Simulation summary

ordered WS1.25Se0.75 [Pm, no. 6] (ordered Pm structure with 35% unlike-atom pairs) was studied in GFN1-xTB (tight binding), where its energy relative to the Pm order with 45% unlike pairs equals 0.569 meV/atom.